Simulation summary

When a Cd substitutional on Ga (Cd_Ga) in GaNaGeO4 in I-4 (on 1 of 5 sublattice sites) is calculated with WC, the total spin magnetic moment of the cell is 1 Bohr magnetons and the maximum spin magnetic moment on a single atom is 0.123 Bohr magnetons.
When the neutral O vacancy (V_O) in Co2CuO4 spinel (supercell size: 28 atoms) is calculated with HSE12s, the total spin magnetic moment of the cell is 4 Bohr magnetons and the maximum spin magnetic moment on a single atom is 0.868 Bohr magnetons.
When Pt substituting for P in CuPN2 in I-42d (10% Pt) is calculated with PBEsol (remark: doubtful: the moment doesn't fit the electron count, so bands are partly filled on this k-mesh), the total spin magnetic moment of the cell is 0.510 Bohr magnetons and the maximum spin magnetic moment on a single atom is 0.070 Bohr magnetons.
We ran r²SCAN on a Bi substitutional on Se (Bi_Se) in wurtzite MgSe (on 1 of 36 sublattice sites) and found that its total spin magnetic moment of the cell is 1 Bohr magnetons and its maximum spin magnetic moment on a single atom is 0.325 Bohr magnetons.
When a Mo substitutional on Cu (Mo_Cu) in chalcopyrite CuBS2 (on 1 of 10 sublattice sites) is calculated with r²SCAN+D3(BJ), the total spin magnetic moment of the cell is 1 Bohr magnetons and the maximum spin magnetic moment on a single atom is 0.428 Bohr magnetons.
When an Ag substitutional on Sr (Ag_Sr) in Ca3SrO4 in Pm-3m (on 1 of 4 sublattice sites) is calculated with r²SCAN+D3(BJ), the total spin magnetic moment of the cell is 1 Bohr magnetons and the maximum spin magnetic moment on a single atom is 0.352 Bohr magnetons.
We ran BEEF-vdW on a Pb substitutional on Ga (Pb_Ga) in TaGaBaO5 in C2/c (on 1 of 4 sublattice sites) and found that its total spin magnetic moment of the cell is 0.999 Bohr magnetons and its maximum spin magnetic moment on a single atom is 0.175 Bohr magnetons.
We ran r²SCAN+rVV10 on a Nb substitutional on Bi (Nb_Bi) in GeBi2Te4 in R-3m (on 1 of 8 sublattice sites) and found that its total spin magnetic moment of the cell is 2 Bohr magnetons and its maximum spin magnetic moment on a single atom is 1.400 Bohr magnetons.